Al2BeSiO6 [C2]; r2SCAN+rVV10; shear modulus 143 GPa; Young's modulus 351 GPa
Cu3LaO4 [Pm-3n]; r²SCAN; elongation of the equilibrium shape 1; flatness of the equilibrium shape 1; share of the equilibrium shape on its main form of face 100 %; mean surface energy of the equilibrium shape 0.75 J/m²; formation energy of a 5 nm particle -1.507 eV per atom; sphericity of the equilibrium shape 0.95
AlTa2N3 [P63/mmc], neutral N vacancy; r²SCAN; change of the net moment by a vacancy 0.00 μB
CuGa35N36 [P3m1]; r²SCAN; net magnetic moment 0.00 μB per atom
Bi2Zr10Ca2N5 [I-4m2], He interstitial; r²SCAN; binding energy of one added He atom -0.87 eV; volume that one added He atom takes up 5.2 Å³; change of the cell's net moment with one He atom added 0.00 μB
beryllium fluoride [P-1], (111) slab; r2SCAN+rVV10; surface energy 0.52 J/m²
AlRhTe4 [P2/m]; r2SCAN+D4; net magnetic moment 0.00 μB per atom
Pd3Y5 [P63/mcm]; r²SCAN; net magnetic moment 0.00 μB per atom
HfCo2Si [P63/mmc]; r²SCAN; volume 12.8 Å³ per atom
ReCu2Cl6 [Pnn2]; r2SCAN+rVV10; density 4.51 g/cm³; cohesive energy 3.48 eV/atom
TcGa7ZnAg7Te4S12 [P1]; r²SCAN; formation energy -0.48 eV per atom
GdLaSiO5 [P21/c]; r²SCAN; volume 13.8 Å³ per atom